Calculated properties

Compound  Symmetry  Method  Result
Cs6RbKHg4P4  Cm  GGA-PBEsol  crystal density 4.169 g/cm3; mean nearest-neighbour distance 2.940 angstrom; lattice parameter a 10.85 angstrom; b lattice parameter 16.40 angstrom; c lattice constant 8.883 angstrom; lattice angle β of the conventional cell 111.3 deg
C4H6Cl10Ge4  P-1  mBJ  calculated band gap E_g 5.25 eV